{"formula": "ordered InP₀.₈Sb₀.₂", "sg": "Imm2", "xc": "DFT-HSE06", "theoretical minimum direct band gap [eV]": 0.634}
{"formula": "AlLa", "sg": "Pm3̄m", "xc": "PET-OMAD-S (machine-learned potential)", "C11 [GPa]": 42.32, "C12 [GPa]": 55.81, "C44 [GPa]": 34.27}